LDA gives the (0 0 1) facet of CaAs2 (calcium arsenide) (#62) (5.2 Å thick) (remark: doubtful) a vacuum work function of 3.73 eV. LDA gives a (110)-oriented film of MgCo3Al2 intermetallic (thickness: approx. 8 Å) a vacuum work function of 4.41 eV. GGA-PBEsol predicts that the (001) surface of V3B3C (Cmcm) (7.4 Å film) has a vacuum work function of 4.59 eV. r2SCAN+D3(BJ)+SOC predicts that the (0 0 1) facet of Pt5Cu6Zn intermetallic (#71) (11.4 Å thick) has a vacuum work function of 5.15 eV. LDA gives the (0 1 0) facet of CsRbO2Cl (#8) (9.7 Å thick) a vacuum work function of 3.94 eV. GGA-PBEsol gives the (11-20) facet of MgZnGa intermetallic (#187) (8.7 Å thick) a vacuum work function of 4.22 eV. r²SCAN predicts that a (11-20) film of Ta4SnC2P (about 8 Å thick (on the ordered crystal's own axes), with Ge for the outermost Sn) has a vacuum work function of 4.22 eV. r²SCAN gives the (1 0 1) facet of Ti2TaNi2Al5 intermetallic (#127) (5.3 Å thick) a vacuum work function of 4.30 eV. GGA-PBEsol gives the (001) surface of Ag4Cu3 (I4/mmm) (12.6 Å film) a vacuum work function of 4.37 eV. optB86b-vdW predicts that the (1 0 1) facet of Y3Pt2Ni intermetallic (#123) (13.0 Å thick) has a vacuum work function of 3.79 eV. optPBE-vdW gives the (11-20) facet of YCu3P2 (yttrium copper phosphide) (#164) (7.9 Å thick) (remark: doubtful) a vacuum work function of 3.91 eV. HSE06 gives the (0 0 1) facet of Pd8CuGe2 (palladium copper germanide) (#71) (17.2 Å thick) a vacuum work function of 4.85 eV. HSE06 predicts that the (100) surface of Pt2NiCu3 (C2/m) (11.7 Å film) has a vacuum work function of 4.62 eV. GGA-PBEsol predicts that the (111) surface of La2NiGa6 (Fm-3m) (20.4 Å film) has a vacuum work function of 4.01 eV. GGA-PBEsol gives the (0 0 1) facet of Sr8Ag intermetallic (#139) (8.8 Å thick) (remark: doubtful: the k-mesh, or the interpolation on it, may be too coarse) a vacuum work function of 2.65 eV. optB88-vdW gives the (1 0 1) facet of MoPt3Cu2 intermetallic (#123) (5.3 Å thick) a vacuum work function of 5.39 eV.